We ran r²SCAN+D4 on ordered GeSe₀.₅S₀.₅ [P2₁/m] and found that its volume per atom is 22.6 A^3/atom.

We ran r²SCAN on TmZnIn [P6₃mc] and found that its formation energy per atom is -0.55 eV/atom.